{"formula": "α-cristobalite SiO2(101) with 4.9 single silanols per nm²", "case": "etch step (*O)3SiF + H2O(g) + H2O(g) → (*O)2SiF(OH) + *OH + H2O(g) (H2O breaking the Si-O back bond, with a second H2O as the proton's relay), 1.63 nm² cell", "xc": "HSE06-D3(BJ)//r²SCAN+rVV10 with a CCSD(T) cluster correction", "remark": "r2SCAN+rVV10 missed its lab check on barriers", "E(TS) − E(adsorbed reactants) [eV]": 1.60, "energy of the transition state with respect to the infinitely separated reactants [eV]": 0.51, "reverse barrier from the adsorbed products [eV]": 0.48}
{"formula": "Si(001)-(2×1):H at an in-plane strain of −3.0%", "case": "reaction SiCl2(g) + H* → SiHCl2* (insertion in a surface bond) at a surface Si atom, cell cross-section 2.22 nm² parallel to the surface", "xc": "ωB97M-V//r²SCAN+rVV10", "remark": "not checked against measurements", "surface reaction barrier from the adsorbed reactant, E_act [eV]": 0.73, "ETS − E(separated reactants) [eV]": 0.29, "barrier for the reverse reaction [eV]": 2.07, "overall activation energy, largest rise from any state to a later one [eV]": 0.73}